According to r²SCAN, In3Ag2Au5 in C2/c has a minimum distance between any two atoms of 2.785 Å.

At the r2SCAN+rVV10 level, the (100) facet of GaNi2La2 in C2/c (13.6 Å thick) shows a surface energy per unit area of 1.08 J/m².

At the r2SCAN+SOC level, the (101) surface of Ta2Rh2In in I4/mmm (9.3 Å film) (remark: doubtful: it includes the strain energy of another functional's geometry) shows a surface energy per unit area of 2.36 J/m².

At the MACE-MPA-0 (machine-learned potential) level, the (11-20) facet of InCuAg4 in P3m1 (7.3 Å thick) shows a surface energy per unit area of 0.53 J/m².